Simulation summary

initially bare amorphous InGaZnO4, then modified (O replaced by 2 Cl: 0.9 per nm²), recoil ejection of ZnCl from the surface, kick along the outward normal to the group ZnCl as a whole with ligands that it shared with its neighbours, which has 2 Zn-O, 1 Zn-Cl and 1 Cl-Zn bonds to the surface and whose Zn lies 1.37 Å below the highest atom, 1.16 nm² cell at 0 K, one trajectory after a recoil of 12.04 eV / r²SCAN molecular dynamics (remark: a learned potential made the glass) / out-of-plane translational kinetic energy of the ZnCl group at time 10.55 fs 11.34 eV / out-of-plane translational kinetic energy of the ZnCl group at time 22.09 fs 10.21 eV / out-of-plane translational kinetic energy of the ZnCl group at time 34.09 fs 8.95 eV / out-of-plane translational kinetic energy of the ZnCl group at time 47.01 fs 7.60 eV / out-of-plane translational kinetic energy of the ZnCl group at time 61.13 fs 6.18 eV / out-of-plane translational kinetic energy of the ZnCl group at time 75.32 fs 4.90 eV